compound; functional; remark; result
amorphous C63Si16H14N7 at 2.438 g/cm³; r2SCAN+rVV10; a learned potential made the glass; "elastic modulus (E) 224.431 GPa; mean coordination number (MCN) 3.379; mean bond length 1.619 Å; energy of formation ΔE_f 0.218 eV/atom; hydrostatic stress (compression positive) 3.099 GPa"
amorphous C73H27 at 2.521 g/cm³; r2SCAN+rVV10; a learned potential made the glass; "elastic modulus (E) 393.070 GPa; mean coordination number (MCN) 3.547; mean bond length 1.495 Å; energy of formation ΔE_f 0.370 eV/atom; hydrostatic stress (compression positive) 15.840 GPa"
SbTe glass (atomic ratio Sb:Te = 15:85); r2SCAN+rVV10; a learned potential made the glass; "elastic modulus (E) 19.770 GPa; energy of formation ΔE_f 0.081 eV/atom"
SiCO glass (atomic ratio Si:C:O = 66:29:5, 2.501 g/cc); r2SCAN+rVV10; a learned potential made the glass; "elastic modulus (E) 168.244 GPa; mean bond length 2.073 Å; energy of formation ΔE_f 0.024 eV/atom; hydrostatic stress (compression positive) -4.756 GPa"
amorphous Si50N29C11H10 at 2.714 g/cm³; r2SCAN+rVV10; a learned potential made the glass; "elastic modulus (E) 201.425 GPa; mean bond length 1.912 Å; energy of formation ΔE_f -0.431 eV/atom; hydrostatic stress (compression positive) -0.212 GPa"
SiB₄N₃.₃₃₃ glass (2.225 g/cc); r2SCAN+rVV10; a learned potential made the glass; "elastic modulus (E) 171.599 GPa; mean bond length 1.616 Å; energy of formation ΔE_f -0.704 eV/atom; hydrostatic stress (compression positive) 1.225 GPa"
SiC₁.₂₂₂ glass (2.660 g/cc); r2SCAN+rVV10; a learned potential made the glass; "elastic modulus (E) 268.925 GPa; mean bond length 1.904 Å; energy of formation ΔE_f 0.268 eV/atom; hydrostatic stress (compression positive) -12.575 GPa"
BCN:H glass (35 at.% B, 28 at.% C, 27 at.% N and 10 at.% H, 2.895 g/cc); r2SCAN+rVV10; a learned potential made the glass; "elastic modulus (E) 446.958 GPa; mean coordination number (MCN) 3.675; mean bond length 1.540 Å; energy of formation ΔE_f -0.211 eV/atom; hydrostatic stress (compression positive) 16.674 GPa"
amorphous B80C20 at 1.972 g/cm³; r2SCAN+rVV10; a learned potential made the glass; "elastic modulus (E) 239.579 GPa; mean coordination number (MCN) 4.997; mean bond length 1.744 Å; energy of formation ΔE_f 0.348 eV/atom; hydrostatic stress (compression positive) -6.971 GPa"
C:H glass (53 at.% C and 47 at.% H, 1.506 g/cc); r2SCAN+rVV10; a learned potential made the glass; "elastic modulus (E) 51.369 GPa; mean coordination number (MCN) 3.342; mean bond length 1.459 Å; energy of formation ΔE_f 0.070 eV/atom; hydrostatic stress (compression positive) 2.142 GPa"
C:H glass (75 at.% C and 25 at.% H, 2.711 g/cc); r2SCAN+rVV10; a learned potential made the glass; "elastic modulus (E) 510.001 GPa; mean coordination number (MCN) 3.693; mean bond length 1.513 Å; energy of formation ΔE_f 0.380 eV/atom; hydrostatic stress (compression positive) 15.770 GPa"
SiC₀.₃₄N₀.₆₆ glass (2.938 g/cc); r2SCAN+rVV10; a learned potential made the glass; "elastic modulus (E) 269.824 GPa; mean bond length 1.871 Å; energy of formation ΔE_f -0.521 eV/atom; hydrostatic stress (compression positive) -5.377 GPa"
B:H glass (62 at.% B and 38 at.% H, 1.888 g/cc); r2SCAN+rVV10; a learned potential made the glass; "elastic modulus (E) 182.025 GPa; mean coordination number (MCN) 6.198; mean bond length 1.763 Å; energy of formation ΔE_f 0.084 eV/atom; hydrostatic stress (compression positive) 13.952 GPa"
amorphous B55Si39O6 at 2.184 g/cm³; r2SCAN+rVV10; a learned potential made the glass; "elastic modulus (E) 147.938 GPa; mean coordination number (MCN) 4.627; mean bond length 1.977 Å; energy of formation ΔE_f 0.097 eV/atom; hydrostatic stress (compression positive) -4.886 GPa"
SiCN:H glass (17 at.% Si, 65 at.% C, 11 at.% N and 7 at.% H, 2.891 g/cc); r2SCAN+rVV10; a learned potential made the glass; "elastic modulus (E) 354.284 GPa; mean coordination number (MCN) 3.541; mean bond length 1.635 Å; energy of formation ΔE_f 0.226 eV/atom; hydrostatic stress (compression positive) 7.714 GPa"
SiC₀.₈₈₇ glass (2.259 g/cc); r2SCAN+rVV10; a learned potential made the glass; "elastic modulus (E) 165.130 GPa; mean bond length 1.958 Å; energy of formation ΔE_f 0.373 eV/atom; hydrostatic stress (compression positive) -9.712 GPa"
amorphous B73C27 at 1.938 g/cm³; r2SCAN+rVV10; a learned potential made the glass; "elastic modulus (E) 214.175 GPa; mean coordination number (MCN) 4.580; mean bond length 1.716 Å; energy of formation ΔE_f 0.372 eV/atom; hydrostatic stress (compression positive) -7.171 GPa"
amorphous Si64B36 at 2.259 g/cm³; r2SCAN+rVV10; a learned potential made the glass; "elastic modulus (E) 128.745 GPa; mean coordination number (MCN) 4.553; mean bond length 2.132 Å; energy of formation ΔE_f 0.316 eV/atom; hydrostatic stress (compression positive) -3.169 GPa"
SiN:H glass (71 at.% Si, 13 at.% N and 16 at.% H, 2.346 g/cc); r2SCAN+rVV10; a learned potential made the glass; "elastic modulus (E) 112.053 GPa; mean coordination number (MCN) 3.840; mean bond length 2.200 Å; energy of formation ΔE_f -0.026 eV/atom; hydrostatic stress (compression positive) 1.940 GPa"
SiC:H glass (22 at.% Si, 67 at.% C and 11 at.% H, 2.117 g/cc); r2SCAN+rVV10; a learned potential made the glass; "elastic modulus (E) 152.003 GPa; mean coordination number (MCN) 3.336; mean bond length 1.706 Å; energy of formation ΔE_f 0.427 eV/atom; hydrostatic stress (compression positive) -1.363 GPa"
amorphous B75C20H5 at 1.956 g/cm³; r2SCAN+rVV10; a learned potential made the glass; "elastic modulus (E) 225.166 GPa; mean coordination number (MCN) 4.998; mean bond length 1.748 Å; energy of formation ΔE_f 0.301 eV/atom; hydrostatic stress (compression positive) -8.236 GPa"
amorphous C51H20Si16N13 at 2.572 g/cm³; r2SCAN+rVV10; a learned potential made the glass; "elastic modulus (E) 235.893 GPa; mean coordination number (MCN) 3.477; mean bond length 1.633 Å; energy of formation ΔE_f -0.003 eV/atom; hydrostatic stress (compression positive) 7.488 GPa"
SiC:H glass (17 at.% Si, 62 at.% C and 21 at.% H, 2.788 g/cc); r2SCAN+rVV10; a learned potential made the glass; "elastic modulus (E) 314.706 GPa; mean coordination number (MCN) 3.819; mean bond length 1.703 Å; energy of formation ΔE_f 0.414 eV/atom; hydrostatic stress (compression positive) 15.359 GPa"
BN:H glass (74 at.% B, 8 at.% N and 18 at.% H, 2.446 g/cc); r2SCAN+rVV10; a learned potential made the glass; "elastic modulus (E) 348.298 GPa; mean coordination number (MCN) 5.711; mean bond length 1.740 Å; energy of formation ΔE_f 0.040 eV/atom; hydrostatic stress (compression positive) 14.245 GPa"
C:H glass (74 at.% C and 26 at.% H, 1.792 g/cc); r2SCAN+rVV10; a learned potential made the glass; "elastic modulus (E) 121.811 GPa; mean coordination number (MCN) 3.132; mean bond length 1.439 Å; energy of formation ΔE_f 0.317 eV/atom; hydrostatic stress (compression positive) 0.198 GPa"
SiN:H glass (59 at.% Si, 9 at.% N and 32 at.% H, 2.355 g/cc); r2SCAN+rVV10; a learned potential made the glass; "elastic modulus (E) 104.250 GPa; mean coordination number (MCN) 3.896; mean bond length 2.186 Å; energy of formation ΔE_f 0.061 eV/atom; hydrostatic stress (compression positive) 7.014 GPa"
BN:H glass (75 at.% B, 18 at.% N and 7 at.% H, 2.469 g/cc); r2SCAN+rVV10; a learned potential made the glass; "elastic modulus (E) 369.441 GPa; mean coordination number (MCN) 4.969; mean bond length 1.703 Å; energy of formation ΔE_f -0.175 eV/atom; hydrostatic stress (compression positive) 2.971 GPa"
SiB₁.₁₂₈ glass (2.179 g/cc); r2SCAN+rVV10; a learned potential made the glass; "elastic modulus (E) 143.295 GPa; mean coordination number (MCN) 4.840; mean bond length 2.033 Å; energy of formation ΔE_f 0.316 eV/atom; hydrostatic stress (compression positive) -5.498 GPa"
amorphous Si64C19H10N7 at 2.044 g/cm³; r2SCAN+rVV10; a learned potential made the glass; "elastic modulus (E) 94.816 GPa; mean bond length 2.106 Å; energy of formation ΔE_f 0.141 eV/atom; hydrostatic stress (compression positive) -4.697 GPa"
BN glass (atomic ratio B:N = 69:31, 2.935 g/cc); r2SCAN+rVV10; a learned potential made the glass; "elastic modulus (E) 525.358 GPa; mean coordination number (MCN) 4.517; mean bond length 1.655 Å; energy of formation ΔE_f -0.430 eV/atom; hydrostatic stress (compression positive) 5.479 GPa"
SiC₀.₃₇ glass (2.516 g/cc); r2SCAN+rVV10; a learned potential made the glass; "elastic modulus (E) 163.565 GPa; mean bond length 2.130 Å; energy of formation ΔE_f 0.260 eV/atom; hydrostatic stress (compression positive) -3.939 GPa"
SiC₄.₈₈₂ glass (2.499 g/cc); r2SCAN+rVV10; a learned potential made the glass; "elastic modulus (E) 268.193 GPa; mean coordination number (MCN) 3.364; mean bond length 1.631 Å; energy of formation ΔE_f 0.567 eV/atom; hydrostatic stress (compression positive) -0.936 GPa"